Simulation summary

| formula | symmetry | system | theory | remark | E_surf [J/m²] |
|---|---|---|---|---|---|
| rhombohedral In₈GaSn₆ | R-3, No. 148 | (0001)-oriented surface, film 12.7 angstroms in thickness | GGA-PBEsol | - | 0.43 |
| monoclinic Sr₂Nb₂O₇ (strontium pyroniobate) | C2/m, No. 12 | (110)-oriented surface, film 5.6 angstroms in thickness | rMS-RPBEl | doubtful: it includes the strain energy of another functional's geometry | 0.37 |
| monoclinic AlB₅N₆ | C2, No. 5 | (100)-oriented surface, film 4.0 angstroms in thickness | r²SCAN | - | 2.59 |
| orthorhombic Ti₂MoGe₆ | C222, No. 21 | (001)-oriented surface, film 20.1 angstroms in thickness | HSE12 | doubtful: it includes the strain energy of another functional's geometry | 1.82 |
| Sc2CuGa2 | P4/mbm | (100) surface, 9.7 Å film | LDA | doubtful: it includes the strain energy of another functional's geometry | 1.90 |
| monoclinic Zr₈N₂O₃ | C2/m, No. 12 | (110)-oriented surface, film 11.0 angstroms in thickness | HSE03 | doubtful: it includes the strain energy of another functional's geometry | 2.06 |
| TaNi4P2 | P42/mnm | (001) surface, 3.5 Å film | r2SCAN+rVV10 | doubtful: it includes the strain energy of another functional's geometry | 2.31 |
| orthorhombic MoPt₂SiGe₂ | Pmc2₁, No. 26 | (010)-oriented surface, film 9.3 angstroms in thickness | GGA-PBEsol | - | 2.66 |
| ScInO | R-3m | (10-11) surface, 11.8 Å film | HSE | doubtful: it includes the strain energy of another functional's geometry | 0.77 |
| triclinic InSeO₃F | P-1, No. 2 | (001)-oriented surface, film 19.6 angstroms in thickness | SevenNet-l3i5 (machine-learned potential) | - | 0.23 |
| tetragonal CaRh₂GeP | I4mm, No. 107 | (100)-oriented surface, film 10.1 angstroms in thickness | GGA-PBEsol | - | 1.49 |
| orthorhombic MoNiSi | Pnma, No. 62 | (100)-oriented surface, film 11.9 angstroms in thickness | SOGGA | doubtful: it includes the strain energy of another functional's geometry | 3.39 |
| Pd2Ge3 | Pnma | (001) surface, 6.3 Å film | r2SCAN+SOC | doubtful: it includes the strain energy of another functional's geometry | 1.02 |
| tetragonal Mg₂Pt₄Pd₂B | I4/mmm, No. 139 | (101)-oriented surface, film 18.6 angstroms in thickness | r²SCAN | - | 1.72 |
| monoclinic Pt₂Ag₅ | C2/m, No. 12 | (001)-oriented surface, film 12.4 angstroms in thickness | GGA-PBEsol | - | 1.32 |
| orthorhombic Cu₂AsSe₂S | Cmc2₁, No. 36 | (010)-oriented surface, film 11.0 angstroms in thickness | GGA-PBEsol | - | 0.14 |
| monoclinic NiV₂S₄ | C2/m, No. 12 | (001)-oriented surface, film 10.4 angstroms in thickness | MACE-MPA-0 (machine-learned potential) | - | 1.29 |
| Zr6MoAg | C2/m | (100) surface, 4.7 Å film | LDA | doubtful: it includes the strain energy of another functional's geometry | 1.71 |
| orthorhombic CoPd₂Ni₅ | Immm, No. 71 | (001)-oriented surface, film 7.5 angstroms in thickness | PET-OMat-S (machine-learned potential) | - | 2.27 |
| cubic MgZrPdZn | F-43m, No. 216 | (110)-oriented surface, film 18.3 angstroms in thickness | WC | doubtful: it includes the strain energy of another functional's geometry | 1.76 |
| orthorhombic BaZnOS (barium zinc oxysulfide) | Pca2₁, No. 29 | (100)-oriented surface, film 12.5 angstroms in thickness | r²SCAN | - | 0.42 |
| tetragonal Ti₃CN₂ | P4/nmm, No. 129 | (100)-oriented surface, film 7.5 angstroms in thickness | GGA-PBEsol | - | 3.33 |
| Fe8Co2Si | C2/m | (100) surface, 6.9 Å film | PET-OMat-S (machine-learned potential) | - | 2.76 |
| cubic ZrBi | P2₁3, No. 198 | (001)-oriented surface, film 11.5 angstroms in thickness | r2SCAN+rVV10+SOC | doubtful: it includes the strain energy of another functional's geometry | 1.14 |